{"compound": "Cs2NbO3F", "space_group": "I4mm", "method": "r2SCAN meta-GGA", "remark": "doubtful", "conduction-band effective mass [m_e]": 0.47}
{"compound": "BaSiS3", "space_group": "C2/m", "system": "on the lattice of BaSiSe3", "method": "r2SCAN meta-GGA", "conduction-band effective mass [m_e]": 0.75}
{"compound": "BaCu2O2", "space_group": "I41/amd", "system": "uniaxially strained by +2% along [100]", "method": "r2SCAN meta-GGA", "conduction-band effective mass [m_e]": 0.37}
{"compound": "YAB (YAl3B4O12)", "space_group": "R32", "system": "P = 16 GPa", "method": "r2SCAN meta-GGA", "conduction-band effective mass [m_e]": 2.12}
{"compound": "Ge2H6O2S", "space_group": "Cmcm", "method": "optB88-vdW", "conduction-band effective mass [m_e]": 0.79}
{"compound": "BaSr3SeTe3", "space_group": "Amm2", "method": "DFT (PBEsol)", "remark": "doubtful", "conduction-band effective mass [m_e]": 0.35}
{"compound": "ordered Sn2HgS1.5Te1.5", "space_group": "Pm", "method": "DFT (PBEsol)", "conduction-band effective mass [m_e]": 0.15}
{"compound": "disilicon dinitride oxide", "space_group": "Cmc21", "system": "shear strain of +2.4% between the [100] and [010] directions", "method": "HSE06 hybrid DFT", "conduction-band effective mass [m_e]": 0.46}